Computed values

According to r²SCAN, F7GdZr [P21, No. 4] has a formation energy relative to the convex hull of 23 meV atom⁻¹, a cohesive energy E_c of 5.95 eV atom⁻¹ and a mass density of 4.40 g/cm^3.

Measurements on HfS2 (P-3m1) find a density of 6.03 g/cm³. According to r2SCAN+rVV10, HfS2 [R-3m, No. 166] has a formation energy relative to the convex hull of 0.0 meV atom⁻¹, a cohesive energy E_c of 6.08 eV atom⁻¹, a mass density of 5.94 g/cm^3 and a formation energy per atom including spin-orbit coupling of -1.800 eV atom⁻¹.

As measured, GeMn2Se4 (orthorhombic) has a density of 5.062 g/cm³ (X-ray density from lattice parameters). According to r²SCAN, olivine-type GeMn2Se4 has a formation energy relative to the convex hull of 6 meV atom⁻¹, a cohesive energy E_c of 3.59 eV atom⁻¹ and a mass density of 5.04 g/cm^3.

At the r2SCAN+rVV10 level, Ba3S4Sr [Cmmm, No. 65] shows a formation energy relative to the convex hull of 15 meV atom⁻¹, a cohesive energy E_c of 5.06 eV atom⁻¹ and a mass density of 4.16 g/cm^3.

At the r2SCAN+U level, Li2Fe(SO4)2 [P21/c] shows a formation energy relative to the convex hull of 2 meV atom⁻¹ and a mass density of 2.83 g/cm^3.

According to r²SCAN, AuLaOSe [Cmme, No. 67] has a formation energy relative to the convex hull of 0.0 meV atom⁻¹, a cohesive energy E_c of 5.35 eV atom⁻¹, a mass density of 8.61 g/cm^3 and a formation energy per atom including spin-orbit coupling of -2.162 eV atom⁻¹.

As measured, InO(OH) (Pmn21) has a density of 6.25 g/cm³ (X-ray density). According to r²SCAN, InO(OH) [Pmn21] has a formation energy relative to the convex hull of 0.0 meV atom⁻¹, a cohesive energy E_c of 4.18 eV atom⁻¹ and a mass density of 6.12 g/cm^3.

Experiment gives NiSO4·H2O (C2/c) a density of 3.357 g/cm³ (monoclinic, 293 K, X-ray density, powder X-ray diffraction). At the r2SCAN+U level, dwornikite (NiSO4·H2O) shows a formation energy relative to the convex hull of 0.0 meV atom⁻¹ and a mass density of 3.34 g/cm^3.